crystal	space group	functional	real permittivity ε′ at 633 nm	Im(ε) at 633 nm
Ti8Si2C3N3	P-3m1, no. 164	DFT-r2SCAN	-4.0	25